{"formula": "PtGaSi", "sg": "P4/nmm", "case": "(101) surface, 10.1 Å film", "xc": "r²SCAN", "E_vac − EF [eV]": 4.86}
{"formula": "ordered W₀.₅Mo₀.₅Se₀.₅Te₁.₅", "case": "Bi-on-Te substitution (Bi_Te) (site 1 of 3) in a sheet, 1/18 substitution", "xc": "r²SCAN", "remark": "doubtful", "E_vac − EF [eV]": 5.18}
{"formula": "Ag₂Nb₃ (110) surface", "sg": "I4/mmm", "case": "9.5 Å thin film", "xc": "WC", "E_vac − EF [eV]": 4.29}
{"formula": "GaAuZr (110) surface", "sg": "F4̄3m", "case": "17.6 Å thin film", "xc": "MS0", "E_vac − EF [eV]": 3.91}
{"formula": "Al₅Ni₂CoRu₂ (110) surface", "sg": "P4/mmm", "case": "8.3 Å thin film", "xc": "r²SCAN", "E_vac − EF [eV]": 4.88}
{"formula": "Mg3Ir2RhGa3", "sg": "P-62m", "case": "(10-10) surface, 18.8 Å film", "xc": "MS1", "E_vac − EF [eV]": 4.20}
{"formula": "Sc4GaC2Sb", "sg": "P-6m2", "case": "(11-20) surface, 8.3 Å film", "xc": "r²SCAN+SOC", "E_vac − EF [eV]": 2.86}
{"formula": "CuLa₂Si (112̄0) surface", "sg": "R3m", "case": "8.4 Å thin film", "xc": "r²SCAN", "E_vac − EF [eV]": 2.95}
{"formula": "WCo3Al2", "sg": "P4/mmm", "case": "(110) surface, 5.8 Å film", "xc": "r²SCAN", "E_vac − EF [eV]": 4.79}
{"formula": "Sc2PAs", "sg": "R-3m", "case": "(11-20) surface, 5.6 Å film", "xc": "SCAN+rVV10", "E_vac − EF [eV]": 4.35}
{"formula": "Co₂YBGe (100) surface", "sg": "I4mm", "case": "7.4 Å thin film", "xc": "HSE12", "E_vac − EF [eV]": 3.66}
{"formula": "HfPtNiIn", "case": "(110) film, about 9 Å thick, with Ga for the outermost In", "xc": "rMS-RPBEl", "E_vac − EF [eV]": 4.02}
{"formula": "SnInPt₄Ba₂ (101̄0) surface", "sg": "P3̄m1", "case": "8.0 Å thin film", "xc": "HSE12", "E_vac − EF [eV]": 3.32}
{"formula": "VAl12", "sg": "Im-3", "case": "(001) surface, 11.3 Å film", "xc": "r²SCAN", "remark": "doubtful: the cells may be in different spin or electronic states, so their differences needn't come from the stated change", "E_vac − EF [eV]": 4.15}
{"formula": "AlCu₂Zr₅ (100) surface", "sg": "I4/mmm", "case": "8.6 Å thin film", "xc": "GGA-PBEsol", "E_vac − EF [eV]": 3.76}
{"formula": "Rh₃Mn₂Ge (112̄0) surface", "sg": "P3̄m1", "case": "4.2 Å thin film", "xc": "GGA-PBEsol", "E_vac − EF [eV]": 4.74}